Crystal, Space group, System, Method, Remark, Result
"gallium zinc oxide (amorphous, 5 Ga per 1 Zn)", -, "Zn atom (bonded to 4 O; 3.26 Å from the defect) at an O vacancy (charge 0; the missing O was bonded to 3 Ga; nearest metals Ga at 1.5 Å, Ga at 1.5 Å, Ga at 2.0 Å, Ga at 3.2 Å and Zn at 3.3 Å)", LAK on r2SCAN geometries, such values missed their lab check; a learned potential made the glass, ⁶⁷Zn NMR quadrupolar coupling parameter C_Q -16.6 MHz
surface reaction WO(C2H5)Cl3* + H* ⟶ WOCl3* + C2H6* on the W(110) slab, -, -, r2SCAN+rVV10//rev-vdW-DF2, "the same calculation in rev-vdW-DF2 missed its lab check; a lower path, on which other bonds change too, may exist; the barrier may be far too high, as the path may not begin at the reactant's lowest pose", activation energy relative to the separately adsorbed reactants 1.43 eV
perovskite-type PrAlO3, -, "unstressed R-3c cell, pseudocubic setting a ≤ b ≤ c, monodomain, constant strain, 0 K", LDA, not checked against measurements, εr along b between E = −1 and +1 MV/cm 22.7; ΔPb from 0 to 1 MV/cm (E ∥ b) 1.92 μC cm⁻²; energy storage density at 1 MV/cm along b 0.96 J/cm³
α-Al2O3, R-3c, "Li on Al's site, net spin 0 μB at charge 0 and 1 μB at charge -1", r²SCAN, the spin is unsure; less sure for a partly filled level; this method missed its lab check, E(0/−) - E_VBM 0.04 eV; E_CBM - E(0/−) 7.11 eV
"amorphous mixed oxide of indium, gallium and zinc in the atomic proportions 5:1:3", -, "In atom (bonded to 6 O; to 5 O without the defect; 2.47 Å from the defect) at an O vacancy (charge +2; the missing O was bonded to 2 In and 1 Ga; nearest metals In at 1.4 Å, In at 2.5 Å, Zn at 2.9 Å, Ga at 3.0 Å and Zn at 3.3 Å)", LAK on r2SCAN geometries, "such values missed their lab check, which had only other elements; a learned potential made the glass; includes a lasting rearrangement of the glass", ¹¹⁵In nuclear quadrupole coupling constant (C_Q) 160 MHz
N2O adsorbed on Ru(0001) precovered with 3.1 Me-amd per nm², -, "1.59 nm² cell, Me-amd: N,N'-dimethylacetamidinate", RPBE//rev-vdW-DF2, "a rough estimate, and no saddle", E_pen through the adlayer (relative to the gas phase) 0.97 eV
"indium zinc oxide (amorphous, 1 In per 3 Zn)", -, "O atom (bonded to 1 In and 3 Zn; 2.69 Å from the defect) at an O vacancy holding one H (charge -1; as H on metal; the missing O was bonded to 2 In and 2 Zn; nearest metals Zn at 2.1 Å, In at 2.2 Å, In at 2.3 Å, Zn at 2.8 Å and Zn at 3.0 Å)", LAK on r2SCAN geometries, "such values missed their lab check; a learned potential made the glass; it may ionize in a larger cell; metals trap two of the electrons, and in HSE06 such forms are almost never as stable as charge +1", ¹⁷O quadrupolar coupling constant C_Q -1.48 MHz
hexagonal lanthanum(III) oxide, P-3m1, "Ge–O complex (Ge_La–O_i), charge -1, C1 but nearly Cs symmetry, local vibrational mode: the highest of 5, mainly a stretch of Ge-O", RPBE at r2SCAN's lattice, "its lab check passed, but had no case like this; the structure may be metastable in r2SCAN; the structure changed as it relaxed", harm. freq. 742 cm⁻¹
monoclinic HfO2, P21/c, "W on Hf's site next to interstitial H, net spin 1 μB at charge 0 and 2 μB at charge -1", HISS, the host also self-traps holes; such values missed their lab check, "Eem^vert (h⁺ capture, initial q = -1) 3.77 eV; vertical photoionisation energy for hole release from charge state 0 6.57 eV"
Si (silicon), Fd-3m, "ordered Te-for-Si substitution (1 per 16 Si sites), charge-neutral Si15Te cell with R3m symmetry, sheared on the (111) plane in the [11-2] direction, remaining stresses relaxed to zero", r²SCAN, "the structure may change to another form before the highest stress; the cell distorts with no load, and only one orientation of that was followed; a metastable form, as the cell has a lower one with no load", strain along the plane normal under 10.5% shear -0.5 %; strain along the plane normal under 14% shear -0.2 %; strain along the plane normal under 17.5% shear 0.0 %; strain along the plane normal under 21% shear 0.1 %; strain along the plane normal under 24.5% shear 0.0 %; strain along the plane normal under 28% shear -0.3 %
Cl loss from MoOCl4* to give MoOCl3* and Cl* on the Si-terminated (110) facet of Mo3Si already carrying 14.8 O adatoms per nm², -, supercell area of 1.35 nm², harmonic transition-state theory on rev-vdW-DF2, "this method missed its lab check on clean surfaces' barriers; the surface itself rearranges; an adsorbed state may be short-lived; only a state on top of the layer, and a chemisorbed one may have been missed; it may split as it lands; the layer has a lower arrangement that the search missed; the layer rearranges into a higher form than its reference, and a lower one may exist; may be too fast, as any rise to the separated fragments isn't counted", log10 of the forward rate constant in s⁻¹ at 200 °C 5.0; log10 of the forward rate constant in s⁻¹ at 300 °C 6.2; log10 of the forward rate constant in s⁻¹ at 400 °C 7.1
"thermal ALD of MoSi2 on Si-terminated hexagonal MoSi2(10-11) from MoBr4, then SiH4, then H2", -, "doses: 10 Pa for 2 s then 100 Pa for 10 s then 100 Pa for 10 s, with 5 s purges", a mean-field microkinetic model on optB88-vdW//rev-vdW-DF2 (worse than guessing on published processes), "this model missed its lab check; growth from the precursor alone may be false; some by-products' volatility is assumed; saturation is unsure, as dense layers rebuild the surface; a dose's limit may be the assumed depth at some temperatures", onset temperature of the ALD window in a scan from 50 to 400 °C 225 °C; top of the ALD temperature window over a 50 to 400 °C sweep 400 °C
an O vacancy near the interface of amorphous HfO2 on monolayer WS2, -, "6.1 Å into the amorphous HfO2 from interface 2, at a site bonded to 3 Hf", HSE06+D3(BJ), one site in one model, net spin magnetic moment in charge state 0 0.00 μ_B; minimum Hf–Hf distance across the vacancy (q = 0) 3.32 angstrom
hexagonal TiB2 (titanium diboride), P6/mmm, Bi dopant on a Ti site, PBEsol on r2SCAN geometries, not checked against measurements; may not be converged with the cell's size, "Bi impurity formation energy, referenced to bulk Bi and bulk Ti 10.62 eV"
2H-MoS2, P63/mmc, "O on S's site next to a vacancy of Mo, 2H polytype, at the measured lattice, charge -2, C1 symmetry, atom: the defect's O, with 2 Mo as neighbours", r²SCAN, the structure may be metastable in r2SCAN, Mo-O-Mo angle 98 degrees
"indium gallium oxide (amorphous, 2 In per 1 Ga)", -, "O atom (bonded to 4 In; 3.52 Å from the defect) at an O vacancy (charge 0; the missing O was bonded to 2 In and 1 Ga; nearest metals In at 1.6 Å, Ga at 1.7 Å, In at 2.6 Å, In at 3.3 Å and In at 3.6 Å)", r²SCAN, such values missed their lab check; a learned potential made the glass, ¹⁷O quadrupolar coupling constant C_Q -2.81 MHz; asymmetry parameter of the nuclear quadrupole interaction 0.71
4H-silicon carbide, P63mc, "Al–P complex (Al_Si–P_C), 4H polytype, charge 0, on the C site with 4 Si at 1.89 Å and the Si site with 4 C at 1.88 to 1.89 Å, atom: P with 3 Si at 2.13 Å and 1 Al at 2.23 Å, part of the defect", r2SCAN ΔSCF, "such values missed their lab check, which had only other elements", "P 2p core-level binding energy shift relative to substitutional P on the Si site in charge state +1 -3.92 eV; P 2p BE shift due to initial-state effects, relative to the P-on-Si defect at q = +1 -3.87 eV; final-state screening term in ΔEB(P 2p) relative to P_Si(q = +1) -0.05 eV"
"amorphous mixed oxide of indium, gallium and zinc in the atomic proportions 1:2:1", -, "H atom (neighbours Ga at 1.59 Å (which has 4 O); nearest O at 2.64 and 2.69 Å) at an O vacancy holding one H (charge +1; as H on metal; the missing O was bonded to 1 In and 2 Ga; nearest metals Ga at 1.8 Å, In at 2.3 Å, Zn at 2.8 Å, Zn at 2.8 Å and Zn at 3.1 Å)", r²SCAN, "such values missed their lab check, which had only other elements; a learned potential made the glass", C_Q(²H) 0.067 MHz; asymmetry parameter of the nuclear quadrupole interaction 0.15
Al3Sc, Pm-3m, "L12 structure, in tension along [210], other stresses relaxed", r²SCAN, -, interatomic distance for the most elongated Al–Al neighbor pair under 0% tensile strain 2.887 angstrom; interatomic distance for the most elongated Al–Al neighbor pair under 1% tensile strain 2.913 angstrom; interatomic distance for the most elongated Al–Al neighbor pair under 2.5% tensile strain 2.952 angstrom; interatomic distance for the most elongated Al–Al neighbor pair under 5% tensile strain 3.019 angstrom; interatomic distance for the most elongated Al–Al neighbor pair under 7.5% tensile strain 3.088 angstrom; interatomic distance for the most elongated Al–Al neighbor pair under 10% tensile strain 3.160 angstrom
CCTBA on a clean Ti(0001) surface, -, "coverage 0.84 per nm², reacted: 1 of its Co on 3 Ti, 1 of its O on 1 Ti, 5 of its C on 3 Ti, 4 of its O on 3 Ti, 1 of its Co on 2 Ti, rearranged, and in the adsorbate 1 Co-Co bond opened and 1 C-C and 1 Co-C bonds formed", vdW-DF2, the same calculation in r2SCAN+rVV10 missed its lab check; other products may be lower, reactive adsorption energy E_ads vs. gas-phase adsorbate (more negative = stronger binding) -11.18 eV
cubic SrTiO3 (Pm-3m) with Cl on 1.23% of the O sites (6.2×10²⁰ cm⁻³), -, "periodic array of neutral dopants, at the undoped r2SCAN lattice, site symmetry 4/mmm", r²SCAN, not checked against measurements; forms that distort the whole host were lower, mean nearest-neighbour distance of chlorine 2.255 angstrom; off-site displacement of the chlorine atom 0.00 angstrom; average bond length of the replaced host atom before doping 1.953 angstrom
α-quartz SiO2, P3221, "S on O's site next to Sn on Si's site, charge -1, spin 1/2, about C1 symmetry, nucleus: S with 1 Si at 2.04 Å and 1 Sn at 2.49 Å, part of the defect, 2.49 Å from the atom with the most spin", HSE06, -, ³³S nuclear quadrupole coupling constant 20.3 MHz; nuclear quadrupole coupling asymmetry η 0.15; atomic spin population (Voronoi partitioning) 0.282 electrons; l = 0 projected spin population in the atom's PAW sphere 0.012 electrons; p contribution to the site's PAW-sphere spin magnetisation 0.186 electrons; Nd↑ − Nd↓ in the atom's PAW sphere 0.002 electrons
rutile titania, P42/mnm, "Rh dopant on a Ti site, charge 0, spin 1/2, about C2h symmetry, nucleus: O with 2 Ti at 1.90 to 1.96 Å and 1 Rh at 2.00 Å, 2.0 Å from the atom with the most spin, mean of 2 alike", r2SCAN on HSE06 geometries, in a test radical the isotropic part was over 25% off the all-electron value, Fermi contact hyperfine coupling a_iso of ¹⁷O -2.53 MHz; anisotropic ¹⁷O hyperfine coupling constant b (A∥ = a + 2b) -3.59 MHz
gaseous TiCl3(dmae)⁻, -, "doublet, anion of: trichloro(2-dimethylaminoethoxo)titanium", ωB97X-D3(BJ), -, Hirshfeld spin population on the 2-dimethylaminoethoxo ligand 0.02
additional lanthanum atom in the amorphous CaMgSi2O6 matrix, -, midgap Fermi level, HSE06 on r2SCAN geometries, not checked against measurements; a learned potential made the glass, preferred charge state 3 e
gaseous TaOCl2, -, name: dichlorooxotantalum, G0W0@ωB97X-D3(BJ)//ωB97X-D3(BJ), not checked against measurements, "binding energy of occupied level 1 counted down from the HOMO, degenerate levels counted once 9.2 eV; binding energy of occupied level 2 counted down from the HOMO, degenerate levels counted once 12.1 eV; binding energy of occupied level 3 counted down from the HOMO, degenerate levels counted once 12.4 eV; binding energy of occupied level 4 counted down from the HOMO, degenerate levels counted once 12.7 eV; binding energy of occupied level 5 counted down from the HOMO, degenerate levels counted once 13.0 eV; binding energy of occupied level 6 counted down from the HOMO, degenerate levels counted once 13.1 eV"
reaction Rh(C2H4)2(acac)* → Rh(C2H4)(acac)* + C2H4* on Rh(211) precovered with 7.9 NH per nm², -, "1.78 nm² cell, acac: acetylacetonate", rev-vdW-DF2, "this method missed its lab check on clean surfaces' barriers; a lower path, on which other bonds change too, may exist; it binds differently on the clean surface", difference in gas-referenced transition-state energy between the covered and clean surfaces (covered − clean) 2.99 eV
gas-phase unimolecular decomposition of the TeH(NiPr2) cation to Te(NiPr2) + H⁺, -, -, ωB97M-V//ωB97X-D3(BJ), not checked against measurements; the ion is at best metastable, E_diss at 0 K 8.75 eV
Sn-O scission by H3PO4(aq) in Sn(OH)3-OSn(OH)2CH3 (Sn-oxo resist cluster model), -, "plus 3 explicit H2O, etchant conc. 1 M, route beginning with attachment of the incoming group to the metal", r2SCAN-D4/SMD//B3LYP-D4, "this method missed its lab check; rough, as its top isn't a saddle; the metal has fewer neighbors than in many solids, so may react far more easily than its film; the metal may hold too few waters; ωB97M-V's barriers on metals are below measured ones; forms with a further bridge, which can be much lower, were left out", Gibbs free energy barrier at 25 °C (largest rise from the reactants or any preceding minimum) 41.3 kJ/mol; per-bond log10 TST rate (rate in s⁻¹) for 1 M etchant at T = 25 °C 5.6
aqueous-phase process [GeF(H2O)2]⁺ + H2O → [GeF(OH)(H2O)2] + H⁺, -, -, r2SCAN-D4/SMD//B3LYP-D4 with no outer waters and a literature proton hydration energy, the same calculation in ωB97M-V/SMD missed its lab check; the method's mean absolute error on like measurements is 4.0 log units, "dissociation constant (pKa, 25 °C) -2.6"
Al2O3 on In0.5Ga0.5As(001) with As termination, -, O atom (bonded to 3 Al at 1.75 to 1.82 Å; 3.4 Å from the defect's centre; 2.1 Å into the amorphous Al2O3 from the interface) at interstitial H (charge +1; 0.3 Å into the amorphous Al2O3 from the interface) in a stack, r2SCAN ΔSCF on HSE06 geometries, atoms' shifts narrowly missed their lab check; one small model of the interface; the alloy is an ordered stand-in; includes a wider rearrangement of the stack, "EB(O 1s, with defect) − EB(O 1s, same atom without defect) 0.77 eV"
C-type yttrium(III) oxide, -, "Al–O complex (Al_Y–O_i), charge +1, spin 1/2, on the Y site with 6 O at a mean 2.28 Å, about C1 symmetry, nucleus: O with 4 Y at 2.23 to 2.33 Å, 2.78 Å from the atom with the most spin", r2SCAN on HSE06 geometries, this charge is never the stable one, ¹⁷O CQ 0.70 MHz; atomic spin population (Voronoi partitioning) 0.047 electrons